First-principles data

formula  case  theory  remark  Cu 2p3/2 core-level binding energy relative to EF (calibrated against one experimental peak) [eV]  Cu 2p3/2 binding energy shift relative to the substrate peak [eV]
clean Cu(111)  surface Cu atom (bonded to 9 Cu, and to Br and Ge of the adsorbate; level with the adsorbate-free surface's top heavy atom; one of 2 alike) beside reacted GeBr4 (split into Br2Ge (on Cu) and 2 × Br (on Cu)), surface coverage 1.14 nm⁻²  RPBE ΔSCF on r²SCAN+rVV10 geometries  its lab check passed, but had no case like this; other products may be lower  932.82  0.01